[r²SCAN ΔSCF on r²SCAN+rVV10 geometries] clean Cu(111), C atom (bonded to 3 H and O; one of 4 alike) of intact adsorbed Sn(OMe)4, at a coverage of 1.14/nm² (remark: not checked against measurements; partly dissociated, with a bond stretched by over 18%): initial-state part of the C 1s shift (relative to C bonded to 3 H and O in gaseous Sn(OMe)4, after adding the adsorbate-free surface's work function) = 0.50 eV
[r²SCAN ΔSCF on r²SCAN+rVV10 geometries] bare In0.5Ga0.5As(110), C atom (bonded to H and 2 C; one of 3 alike) of intact adsorbed pyridine, coverage 0.69 per nm² (remark: not checked against measurements; the alloy is an ordered stand-in): initial-state part of the C 1s shift (relative to C bonded to H and 2 C in gaseous pyridine, a mean over 3 such atoms) = 1.35 eV
[r²SCAN ΔSCF on r²SCAN+rVV10 geometries] clean GaAs(110) surface, C atom (bonded to O, and to Ga of the surface) of intact adsorbed CO, at a coverage of 0.74/nm² (remark: not checked against measurements): initial-state part of the C 1s shift (relative to C bonded to O in gaseous CO) = 1.56 eV
[r²SCAN ΔSCF on r²SCAN+rVV10 geometries] clean Cu2O(111) surface, C atom (in C11H19O2; bonded to O and 2 C; one of 2 alike) of reacted 2,2,6,6-tetramethyl-3,5-heptanedione (enol) (split into C11H19O2 (on Cu) and H (on O)), at a coverage of 0.81/nm² (remark: not checked against measurements; another termination may be more stable; the surface is metastable, as it has a lower form; includes a rearrangement of the slab; other products may be lower): initial-state part of the C 1s shift (relative to C bonded to O and 2 C in gaseous Hthd, a mean over 2 such atoms) = 1.19 eV
[r²SCAN ΔSCF on r²SCAN+rVV10 geometries] clean Ru(0001), C atom (bonded to H, 2 C and Co; C-C 1.42 to 1.43 Å, C-Co 2.09 Å; one of 5 alike) of intact adsorbed CoCp2, at a coverage of 0.99/nm² (remark: not checked against measurements; may be in another magnetic state): initial-state part of the C 1s shift (relative to C bonded to 4 H in gaseous CH4, after adding the adsorbate-free surface's work function) = 3.07 eV
[r²SCAN ΔSCF on r²SCAN+rVV10 geometries] α-cristobalite SiO2(101) with 4.9 Q³ silanols/nm², C atom (in C4H10O2Sb; bonded to 2 H, O and C; C-O 1.43 Å, C-C 1.51 Å) of the adsorbed product of the step O-H* + Sb(OEt)3 → O-Sb(OEt)2* + EtOH, at a coverage of 0.61/nm² (remark: not checked against measurements; the product may have lower forms): initial-state part of the C 1s shift (relative to C bonded to 2 H, O and C in gaseous Sb(OEt)3) = 0.24 eV
[r²SCAN ΔSCF on r²SCAN+rVV10 geometries] clean, distorted cubic TaN(100) surface, C atom (bonded to 2 H, N and C; one of 4 alike) of intact adsorbed Zr(NEtMe)4, at a coverage of 0.65/nm² (remark: not checked against measurements; the thin slab distorts; the surface is metastable, as it has a lower form; the slab is probably too thin, so it may be 0.4 eV off): initial-state part of the C 1s shift (relative to C bonded to 2 H, N and C in gaseous Zr(NEtMe)4, after adding the adsorbate-free surface's work function) = 1.08 eV
[r²SCAN ΔSCF on r²SCAN+rVV10 geometries] clean Co(0001), C atom (bonded to 2 H and 2 C; one of 2 alike) of intact adsorbed (benzene)(1,3-cyclohexadiene)ruthenium, at a coverage of 1.19/nm² (remark: not checked against measurements; partly dissociated, with a bond stretched by over 18%): initial-state part of the C 1s shift (relative to C bonded to 2 H and 2 C in gaseous Ru(C6H6)(chd), after adding the adsorbate-free surface's work function) = 1.81 eV
[r²SCAN ΔSCF on r²SCAN+rVV10 geometries] clean TiN(100) surface, C atom (bonded to 3 H and N; one of 6 alike) of intact adsorbed ZrCp(NMe2)3, at a coverage of 0.86/nm² (remark: not checked against measurements): initial-state part of the C 1s shift (relative to C bonded to 3 H and N in gaseous ZrCp(NMe2)3, after adding the adsorbate-free surface's work function) = 0.48 eV
[r²SCAN ΔSCF on r²SCAN+rVV10 geometries] clean Al(111), C atom (in C12H10Co2O6; bonded to 2 C and 2 Co) of reacted dicobalt hexacarbonyl tert-butylacetylene (rearranged), at a coverage of 0.91/nm² (remark: not checked against measurements; other products may be lower): initial-state part of the C 1s shift (relative to C bonded to 2 C and 2 Co in gaseous CCTBA, after adding the adsorbate-free surface's work function) = -0.27 eV
[r²SCAN ΔSCF on r²SCAN+rVV10 geometries] chlorine-passivated Si0.5Ge0.5(100)-2×1 surface (one Cl on each dimer atom), C atom (in C5H5; bonded to H and 2 C; one of 3 alike) of reacted MgCp2 (turned into C10H10ClMg (with Cl from the slab, on Cl and Si)), at a coverage of 0.82/nm² (remark: not checked against measurements; one random arrangement of the alloy; other products may be lower): initial-state part of the C 1s shift (relative to C bonded to H, 2 C and Mg in gaseous MgCp2) = 1.67 eV
[PBEsol ΔSCF on HSE06 geometries] SiO2/4H-SiC(11-20) interface, C atom (bonded to 1 C at 1.57 Å and 3 Si at 1.91 to 1.96 Å; 1.7 Å from the defect's centre; 5.2 Å into the 4H-SiC from the interface) at a Si vacancy (charge +1; spin moment 1 μB; 5.3 Å into the 4H-SiC from the interface) in a stack (remark: atoms' shifts narrowly missed their lab check; one small model of the interface; atoms move off their sites): initial-state part of the C 1s shift (relative to the same atom without the defect) = 1.13 eV, final-state (screening) part of the C 1s shift (relative to the same atom without the defect) = -0.09 eV